[r²SCAN] wurtzite AlN with Zn on 8.33% of the cation sites and Zr on 8.33% of the cation sites, (0001) film at -2% biaxial strain, one quasi-random Al40Zn4Zr4N48 cell (remark: not checked against measurements): static dielectric constant in the c-plane, strain-clamped = 8.62, static dielectric constant parallel to c at constant strain, ε∥^S = 11.20
[DFT-LDA] wurtzite-type AlN with zinc substituted on 8.33% and titanium on 8.33% of the cation sites, (0001) film, +3% biaxial strain, one Al₄₀Zn₄Ti₄N₄₈ SQS (remark: not checked against measurements): static dielectric constant in the c-plane, strain-clamped = 9.74, static dielectric constant parallel to c at constant strain, ε∥^S = 13.72
[r²SCAN] GaN (wurtzite), Ti content 12.5% of cation sites, compensating cation vacancies 4.17% of cation sites, fully relaxed Ga₄₀Ti₆N₄₈ supercell, one special quasi-random structure (remark: not checked against measurements): static dielectric constant in the c-plane, strain-clamped = 10.37, static dielectric constant parallel to c at constant strain, ε∥^S = 11.54
[r²SCAN] wurtzite-type AlN with magnesium substituted on 8.33% and tantalum on 4.17% of the cation sites, fully relaxed Al₄₂Mg₄Ta₂N₄₈ supercell, one special quasi-random structure: static dielectric constant in the c-plane, strain-clamped = 8.14, static dielectric constant parallel to c at constant strain, ε∥^S = 9.81
[GGA-PBEsol] wurtzite-type GaN with zinc substituted on 16.7% and titanium on 16.7% of the cation sites, (0001) film, -2% biaxial strain, one Ga₃₂Zn₈Ti₈N₄₈ SQS (remark: not checked against measurements): static dielectric constant in the c-plane, strain-clamped = 11.69, static dielectric constant parallel to c at constant strain, ε∥^S = 13.41
[DFT-LDA] wurtzite AlN with Y on 16.7% of the cation sites, with the dopants confined to every second basal plane, stress-free, Al40Y8N48 cell: static dielectric constant in the c-plane, strain-clamped = 9.68, static dielectric constant parallel to c at constant strain, ε∥^S = 10.79
[r²SCAN] wurtzite AlN with Mg on 16.7% of the cation sites and Zr on 16.7% of the cation sites, (0001) film at +3% biaxial strain, one quasi-random Al32Mg8Zr8N48 cell (remark: not checked against measurements): static dielectric constant in the c-plane, strain-clamped = 9.96, static dielectric constant parallel to c at constant strain, ε∥^S = 15.18
[DFT-LDA] Sc-doped wurtzite AlN with Sc on 8.33% of cation sites, (0001) film, +1% biaxial strain, one Al₄₄Sc₄N₄₈ SQS (remark: not checked against measurements): static dielectric constant in the c-plane, strain-clamped = 8.66, static dielectric constant parallel to c at constant strain, ε∥^S = 10.77
[r²SCAN] wurtzite AlN with O on 6.25% of the anion sites and compensating vacancies on 2.08% of the cation sites, (0001) film at -2% biaxial strain, Al47N45O3 cell (remark: not checked against measurements): static dielectric constant in the c-plane, strain-clamped = 7.30, static dielectric constant parallel to c at constant strain, ε∥^S = 8.82
[DFT-LDA] wurtzite GaN with Sc on 33.3% of the cation sites, (0001) film at -3% biaxial strain, one quasi-random Ga32Sc16N48 cell (remark: not checked against measurements): static dielectric constant in the c-plane, strain-clamped = 10.58, static dielectric constant parallel to c at constant strain, ε∥^S = 12.00
[DFT-LDA] Zn₀.₆₇Mg₀.₃₃O (wurtzite), Y content 12.5% of cation sites, compensating cation vacancies 6.25% of cation sites, fully relaxed Zn₂₃Mg₁₆Y₆O₄₈ supercell, one special quasi-random structure (remark: not checked against measurements): static dielectric constant in the c-plane, strain-clamped = 8.65, static dielectric constant parallel to c at constant strain, ε∥^S = 11.53
[DFT-LDA] Gd-doped wurtzite Al₀.₇₅Sc₀.₂₅N with Gd on 12.5% of cation sites, fully relaxed Al₃₀Sc₁₂Gd₆N₄₈ supercell, one special quasi-random structure: static dielectric constant in the c-plane, strain-clamped = 10.57, static dielectric constant parallel to c at constant strain, ε∥^S = 15.05
[r²SCAN] Sr-doped wurtzite ZnO with Sr on 25% of cation sites, fully relaxed Zn₃₆Sr₁₂O₄₈ supercell, one special quasi-random structure (remark: not checked against measurements): static dielectric constant in the c-plane, strain-clamped = 9.65, static dielectric constant parallel to c at constant strain, ε∥^S = 11.12
[GGA-PBEsol] Mg-doped wurtzite ZnO with Mg on 33.3% of cation sites, (0001) film, -1% biaxial strain, one Zn₃₂Mg₁₆O₄₈ SQS (remark: not checked against measurements): static dielectric constant in the c-plane, strain-clamped = 7.86, static dielectric constant parallel to c at constant strain, ε∥^S = 8.74
[r²SCAN] Zn₀.₆₇Mg₀.₃₃O (wurtzite), Sn content 2.08% of cation sites, compensating cation vacancies 2.08% of cation sites, fully relaxed Zn₃₀Mg₁₆SnO₄₈ supercell, one special quasi-random structure (remark: not checked against measurements): static dielectric constant in the c-plane, strain-clamped = 7.51, static dielectric constant parallel to c at constant strain, ε∥^S = 9.21
[r²SCAN] Lu-doped wurtzite GaN with Lu on 33.3% of cation sites, (0001) film, 0% biaxial strain, one Ga₃₂Lu₁₆N₄₈ SQS (remark: not checked against measurements): static dielectric constant in the c-plane, strain-clamped = 10.51, static dielectric constant parallel to c at constant strain, ε∥^S = 12.98
[r2SCAN+rVV10] La-doped wurtzite AlN with La on 33.3% of cation sites, (0001) film, +1% biaxial strain, one Al₃₂La₁₆N₄₈ SQS (remark: not checked against measurements): static dielectric constant in the c-plane, strain-clamped = 16.18, static dielectric constant parallel to c at constant strain, ε∥^S = 18.16
[GGA-PBEsol] B-doped wurtzite AlN with B on 16.7% of cation sites, (0001) film, +3% biaxial strain, one Al₄₀B₈N₄₈ SQS (remark: not checked against measurements): static dielectric constant in the c-plane, strain-clamped = 10.52, static dielectric constant parallel to c at constant strain, ε∥^S = 11.26
[r²SCAN] Y-doped wurtzite GaN with Y on 33.3% of cation sites, (0001) film, +2% biaxial strain, one Ga₃₂Y₁₆N₄₈ SQS (remark: not checked against measurements): static dielectric constant in the c-plane, strain-clamped = 12.33, static dielectric constant parallel to c at constant strain, ε∥^S = 16.66
[HSE] wurtzite-type Al₀.₆₇Sc₀.₃₃N with calcium substituted on 2.08% and titanium on 2.08% of the cation sites, fully relaxed Al₃₀Sc₁₆TiCaN₄₈ supercell, one special quasi-random structure: static dielectric constant in the c-plane, strain-clamped = 9.48, static dielectric constant parallel to c at constant strain, ε∥^S = 13.25
[DFT-LDA] wurtzite AlN with Si on 8.33% of the cation sites and C on 8.33% of the anion sites, stress-free, one quasi-random Al44Si4C4N44 cell: static dielectric constant in the c-plane, strain-clamped = 8.41, static dielectric constant parallel to c at constant strain, ε∥^S = 10.07
[GGA-PBEsol] Y-doped wurtzite AlN with Y on 33.3% of cation sites, fully relaxed Al₃₂Y₁₆N₄₈ supercell, one special quasi-random structure: static dielectric constant in the c-plane, strain-clamped = 10.90, static dielectric constant parallel to c at constant strain, ε∥^S = 14.58
[r²SCAN] wurtzite-type AlN with beryllium substituted on 8.33% and silicon on 8.33% of the cation sites, fully relaxed Al₄₀Be₄Si₄N₄₈ supercell, one special quasi-random structure: static dielectric constant in the c-plane, strain-clamped = 8.18, static dielectric constant parallel to c at constant strain, ε∥^S = 9.76
[GGA-PBEsol] Y-doped wurtzite Al₀.₆₇Sc₀.₃₃N with Y on 8.33% of cation sites, (0001) film, -2% biaxial strain, one Al₂₈Sc₁₆Y₄N₄₈ SQS (remark: not checked against measurements): static dielectric constant in the c-plane, strain-clamped = 10.55, static dielectric constant parallel to c at constant strain, ε∥^S = 13.64